Calculated properties

HfMoN2 (P6_3/mmc) by a search for surface states (r2SCAN, from the crystal's gap and with no slab) (remark: with no slab calculated) → surface band gap (semilocal DFT) 0.00 eV
Zn2SnSiN4 (Pc) by a search for surface states (r2SCAN+rVV10) (remark: may differ on a face or cut of like energy) → surface band gap (semilocal DFT) 1.24 eV
SrSn3Se4 (R-3m) by a search for surface states (r2SCAN+rVV10) → surface band gap (semilocal DFT) 0.28 eV
BeGeAsP (Cc) by a search for surface states (r2SCAN) (remark: may differ on a face or cut of like energy) → surface band gap (semilocal DFT) 0.55 eV
AgGaTe2 (I-42d) by a search for surface states (r2SCAN) (remark: may differ on a face or cut of like energy) → surface band gap (semilocal DFT) 0.75 eV
Sc2TeSe2 (Immm) by a search for surface states (r2SCAN) (remark: may differ on a face or cut of like energy) → surface band gap (semilocal DFT) 1.04 eV
CaY2O4 (Fd-3m) by a search for surface states (r2SCAN) → surface band gap (semilocal DFT) 3.80 eV
CdAsP (Pna2_1) by a search for surface states (r2SCAN) → surface band gap (semilocal DFT) 1.52 eV
orthorhombic perovskite lead zirconium oxide (Pbam) by a search for surface states (r2SCAN) (remark: may differ on a face or cut of like energy) → surface band gap (semilocal DFT) 3.07 eV